Within ωB97M-V/SMD//B3LYP-D4, GeH3-OH(aq) (initial state, bond at the dash not yet attacked) is found to have a Ge-O Wiberg bond order (bond to the leaving group) of 0.74, an intrinsic atomic orbital charge on the central Ge of 0.84 e, an intrinsic atomic orbital charge on the leaving O of -0.90 e, a HOMO energy of -10.679 eV and a LUMO energy (may be a diffuse state) of 1.198 eV.
InAs (F-43m) with Bi on 3.12% of the As sites (5.6×10²⁰ cm⁻³) (periodic array of neutral dopants, at the undoped r2SCAN+rVV10 lattice, no spin-orbit coupling) was studied in LAK on r2SCAN geometries (remark: the same calculation in HSE06 missed its lab check), where its calculated change in the band gap on doping (between the host-like band edges) equals -0.062 eV.
Within transition-state theory on r2SCAN+rVV10, a single Co adatom on a MoTe2 monolayer (remark: this method missed its lab check on barriers; the adatom is metastable, as it's lower once it enters or rearranges the surface; assumes that the spin changes freely along the path) is found to have a rate per path of hopping in the easiest direction (25 °C) of 96 s⁻¹, a rate per path of hopping in the easiest direction (100 °C) of 17000 s⁻¹, a rate per path of hopping in the easiest direction (250 °C) of 6.4e+06 s⁻¹ and a rate per path of hopping in the easiest direction (400 °C) of 1.7e+08 s⁻¹.
OH adsorbed on Ir(111) precovered with 7.8 O per nm² (1.03 nm² cell) was studied in RPBE//rev-vdW-DF2 (remark: the same calculation in rev-vdW-DF2 missed its lab check on clean surfaces), where its formation energy (against H2O(g) and H2(g)) equals 1.03 eV and its change in adsorption energy from the clean surface (positive if weaker) equals 0.36 eV.